## PdPt3Si4 (Pm)
LDA results
remark: doubtful: it includes the strain energy of another functional's geometry
mixing enthalpy with respect to Pnma PtSi and Pnma PdSi: -6.925 meV atom⁻¹